Computed values

Hf3TaN [Pm-3m]
functional: PBEsol
E_form: -0.78 eV atom⁻¹

L21 SnRh₂Zr
functional: r2SCAN
E_form: -0.80 eV atom⁻¹

IrRuNi4Al6 [I4mm]
functional: HSE06
E_form: -0.84 eV atom⁻¹

Sn₃La₄ [No. 148]
functional: optB88-vdW
E_form: -0.74 eV atom⁻¹

Na₂KCsTe₂ [No. 119]
functional: optB88-vdW
remark: doubtful: it includes the strain energy of another functional's geometry
E_form: -1.19 eV atom⁻¹

CdCsP₃O₆ [No. 146]
functional: LDA
remark: doubtful: it includes the strain energy of another functional's geometry
E_form: -1.91 eV atom⁻¹

Ga₇N₃As₃Sb [No. 44]
functional: PET-OMAD-S (machine-learned potential)
E_form: -0.12 eV atom⁻¹

Ni₂CoNb₃Si₃ [No. 156]
functional: SevenNet-0 (machine-learned potential)
E_form: -0.17 eV atom⁻¹